low-density amorphous InGaZnO₄ (5.53 g/cm³), O atom (bonded to 1 In, 1 Ga and 2 Zn; to 1 In, 1 Ga and 1 Zn without the defect; 3.95 Å from the defect) at an O vacancy (charge +2; the missing O was bonded to 1 In and 3 Zn; nearest metals Zn at 2.1 Å, In at 2.2 Å, Zn at 2.7 Å, Zn at 2.8 Å and Ga at 3.3 Å) by HSE06 on r2SCAN geometries (remark: such values missed their lab check; a learned potential made the glass) -> quadrupole coupling C_Q of ¹⁷O -2.83 MHz